Simulation summary

HSEsol gives a (112̄0)-oriented surface of Nb₂GaN (P6₃/mmc) (t_film = 7.8 Å) a work function of 3.72 eV. r2SCAN gives a (110)-oriented surface of ScHfRuCo (P4mm) (t_film = 4.5 Å) (remark: doubtful) a work function of 3.74 eV. AM05 gives a (100)-oriented surface of ScZrS (P4/nmm) (t_film = 3.6 Å) a work function of 2.82 eV. r2SCAN+rVV10 predicts that a (010)-oriented surface of Y₂IrNi (Amm2) (t_film = 7.7 Å) has a work function of 3.31 eV. TASK gives a (010)-oriented surface of In₃BiTe (P2₁/m) (t_film = 9.4 Å) a work function of 3.67 eV. HSE06 gives a (112̄0)-oriented surface of BaCuZn₂ (R3̄m) (t_film = 8.5 Å) a work function of 2.80 eV. r2SCAN gives the (110) surface of Ni2MoGe3 (Pmc21) (9.8 Å film) a work function of 4.72 eV. HSE06 predicts that the (001) surface of NiPt (I41/amd) (3.8 Å film) (remark: doubtful) has a work function of 5.23 eV. LDA gives the point defect v_Sn (q = 0) in a sheet of Cu₂SnCl₆ (simulation box of 36 atoms) a work function of 6.66 eV. LDA gives a (110)-oriented surface of HfPdNi (I4mm) (t_film = 9.3 Å) a work function of 4.54 eV. HSE06 gives a (100)-oriented surface of NbTe₄ (P4/mcc) (t_film = 19.5 Å) a work function of 4.90 eV. r2SCAN gives a (010)-oriented surface of Ta₅Co (Cmmm) (t_film = 6.6 Å) a work function of 4.73 eV. r2SCAN gives a (110)-oriented surface of CoCuAl₂ (Fm3̄m) (t_film = 8.2 Å) a work function of 4.77 eV. GAM predicts that the (110) surface of V3W5 (P4/mmm) (10.9 Å film) has a work function of 4.70 eV. HSE06 gives the (11-20) surface of Ti2Mo3 (R-3m) (13.2 Å film) a work function of 4.73 eV. PBEsol gives the (0001) surface of Ta2Co3Au2 (R-3m) (6.6 Å film) a work function of 4.92 eV. vdW-DF3-opt1 gives a (110)-oriented slab of MgInSnBi (about 7 Å thick, orientation given in the ordered crystal's axes, with cadmium in place of the outermost indium) a work function of 4.25 eV. r2SCAN predicts that a (0001)-oriented slab of Ir₂In₃ (around 11 angstroms thick, outermost indium swapped out for gallium) has a work function of 4.97 eV. HSE06 predicts that a (100)-oriented surface of La₂Ni₄P₃ (I4̄m2) (t_film = 3.9 Å) has a work function of 3.80 eV. r2SCAN predicts that a (112̄0)-oriented slab of KTl (around 11 angstroms thick, outermost thallium swapped out for gallium) has a work function of 2.43 eV. r2SCAN gives a (001)-oriented surface of Ni₈InSn₂ (Immm) (t_film = 10.9 Å) a work function of 4.62 eV. PBEsol predicts that a (010)-oriented surface of Sc₄CN (C2/m) (t_film = 4.9 Å) has a work function of 3.10 eV. vdW-DF-C09 gives the (110) surface of RuO2 (C2/m) (9.0 Å film) a work function of 4.48 eV. As measured, RuO2 (P42/mnm) has a work function of 4.9 eV. HSE12s predicts that a (100)-oriented surface of Ta₂NbW₅ (I4/mmm) (t_film = 11.3 Å) has a work function of 4.88 eV. PBEsol predicts that the (0001) surface of Sc3S2 (R-3c) (11.7 Å film) has a work function of 4.09 eV. vdW-DF-C09 predicts that a (110)-oriented surface of LiNbIrAl (F4̄3m) (t_film = 6.5 Å) has a work function of 3.42 eV. PBEsol gives a (010)-oriented slab of MnB₄ (around 11 angstroms thick, outermost boron swapped out for gallium) a work function of 4.34 eV. HSE06 predicts that a (101)-oriented surface of Fe₅Co₃Pd₂ (P4/mmm) (t_film = 5.4 Å) has a work function of 4.16 eV. HSE06 predicts that a (100)-oriented surface of Sr₂As (I4/mmm) (t_film = 11.9 Å) has a work function of 2.61 eV. optB88-vdW predicts that a (010)-oriented surface of WMo₂Ge₆ (Immm) (t_film = 12.3 Å) has a work function of 4.52 eV. HSE06 predicts that a (001)-oriented surface of TaNb₂W₈ (C2/m) (t_film = 20.6 Å) has a work function of 3.76 eV. PBEsol predicts that the (001) surface of TiMoSi (Pnma) (12.0 Å film) has a work function of 4.53 eV.